Calculated properties

tetragonal BaMgPF (P4/nmm, No. 129), in the unit cell of BaMgAsF
functional: hybrid DFT (HSE06)
calculated band gap: 2.48 eV

rhombohedral Sc2GeSe (R-3m, No. 166), [0001], [1-100] shear strain component = +2.25%
functional: hybrid DFT (HSE06)
calculated band gap: 0.00 eV